First-principles data

## hexagonal ZnS(0001)A [4H polytype]/trigonal CaI<sub>2</sub>(0001) heterointerface
r2SCAN+rVV10 with HSE06 band edges results
valence band offset (ZnS relative to CaI<sub>2</sub>): -0.30 eV
conduction band offset (ZnS relative to CaI<sub>2</sub>): -1.14 eV

## cubic LaS(100) on a cubic CdS(100) substrate
r2SCAN+rVV10 results
remark: this method failed a lab check: work of separation
ideal work of separation (W<sub>sep</sub>): 1.51 J m-2